First-principles data

r2SCAN+rVV10 gives H2O adsorbed on a full inhibitor layer of iodoethane (bound by EtI → C2H5* + I*; 1.7 per nm²) on amorphous HfO2 with 6.7 OH per nm² (1.19 nm² cell) (remark: one patch of a glass that a learned potential made) a dipole moment change per cell upon adsorption (positive end outward = positive) of 0.12 e Å, a shift in the adsorption energy due to zero-point vibrations of 0.09 eV and a harmonic entropy change of adsorption, ΔS_ads(250 °C, 1 bar) of -146 J/(mol K).